Computed values

With GGA-PBEsol, we obtain for SnInNi3S2 (No. 166) a volume of 15.6 Å³/atom.
With PET-OMat-S (machine-learned potential), we obtain for Sn4CdSe5 (No. 139) a G_VRH of 19.14 GPa, an E_VRH of 50.15 GPa, an elastic stiffness coefficient c11 of 71.82 GPa, an elastic stiffness coefficient c12 of 44.39 GPa, an elastic stiffness coefficient c13 of 14.00 GPa and an elastic stiffness coefficient c33 of 107.5 GPa.
With GGA-PBEsol, we obtain for Mo3Ta4 (No. 139) a N(E) within ~0.2 eV of E_F of 0.802 states/eV per atom, a G_VRH of 74.29 GPa, an E_VRH of 202.1 GPa, an elastic stiffness coefficient c11 of 381.5 GPa, an elastic stiffness coefficient c12 of 171.2 GPa and an elastic stiffness coefficient c13 of 169.6 GPa.
With r2SCAN meta-GGA, we obtain for MoP2 (No. 36) a volume of 14.8 Å³/atom.
Calculations on InFeO4 (No. 109) with r2SCAN meta-GGA yield a formation energy of -1.31 eV/atom.
Calculations on CoVGe (No. 62) with PET-OMAD-S (machine-learned potential) yield a volume of 12.4 Å³/atom.
Calculations on Ta3Hf3Si4 (No. 38) (-1% [100] uniaxial strain) with r2SCAN meta-GGA yield a theoretical band gap of 0.00 eV.
With r²SCAN+rVV10, we obtain for MoOF4 (No. 15) a bulk modulus of 17 GPa.
With rev-vdW-DF2, we obtain for TeI (P-1) (remark: doubtful: it relaxed to a cell whose proportions differ from the given one's by over 8%) a theoretical band gap of 0.58 eV. In experiments on TeI (α, P-1), the band gap is 1.32 eV (single crystal, 300 K, direct, optical absorption).
Calculations on WTiZr2S8 (No. 164) with rev-vdW-DF2 yield a formation energy of -1.33 eV/atom.
Calculations on In2Cu2SiGeSe8 (No. 5) with GGA-PBEsol yield a formation energy of -0.37 eV/atom.
With evGW0@r²SCAN, we obtain for CO2 (No. 136) (at a pressure of 2 GPa) a theoretical E_g^dir of 11.72 eV.